Simulation summary

InGaZnO$_4$ (amorphous, low density, 5.53 g/cm³), O atom (bonded to 1 Ga and 2 Zn; 3.98 Å from the defect) at an O vacancy holding two H (charge +2; as one H on metal and a hydroxyl; the missing O was bonded to 1 Ga and 2 Zn; nearest metals Ga at 2.1 Å, Zn at 2.2 Å, Zn at 2.5 Å, Zn at 3.3 Å and Ga at 3.9 Å) by HSE06 on r2SCAN geometries (remark: such values missed their lab check; a learned potential made the glass; the sign means little, as η is near 1) → nuclear quadrupole coupling constant C_Q of ¹⁷O 5.14 MHz